{"formula": "trigonal ZnCd3S2Se2", "sg": "No. 156", "xc": "DFT-r2SCAN", "remark": "doubtful: it includes the strain energy of another functional's geometry", "heat of formation [eV per atom]": -0.80}
{"formula": "monoclinic ordered Ge0.75Sn0.25", "sg": "No. 12", "xc": "PET-OMat-S (machine-learned potential)", "heat of formation [eV per atom]": 0.04}
{"formula": "monoclinic In4Al2N3Sb3", "sg": "No. 8", "xc": "DFT-PBE", "heat of formation [eV per atom]": -0.16}
{"formula": "orthorhombic FeCo2Pt", "sg": "No. 47", "xc": "PET-OMat-S (machine-learned potential)", "heat of formation [eV per atom]": -0.04}
{"formula": "rhombohedral GeBi2Te4", "sg": "No. 160", "lab value": "GeBi2Te4 (R-3m): formation enthalpy -0.169 eV/atom", "xc": "SevenNet-0 (machine-learned potential)", "remark": "doubtful: it includes the strain energy of another functional's geometry", "heat of formation [eV per atom]": -0.21}
{"formula": "AgLi7O4", "sg": "R-3m", "xc": "PBE+D3(BJ)", "remark": "doubtful: it includes the strain energy of another functional's geometry", "heat of formation [eV per atom]": -1.45}
{"formula": "orthorhombic CsAsBr4", "sg": "No. 65", "xc": "DFT-PBEsol", "heat of formation [eV per atom]": -0.95}
{"formula": "MoW3S6Se2", "sg": "Cm", "xc": "PBE+D3(BJ)", "heat of formation [eV per atom]": -0.87}